Within DFT (PBEsol), a single adatom of W on Ru(0001) with one quarter of its top-layer sites taken by Ge (remark: the added element's arrangement is assumed) is found to have a distance to the nearest Ru atom (at its lowest site) of 2.32 Å, a height above the clean surface's outermost atom (at its lowest site) of 1.54 Å, a Bader charge (at its lowest site) of 0.46 e and a magnitude of its Hirshfeld spin moment (at its lowest site) of 0.00 μB.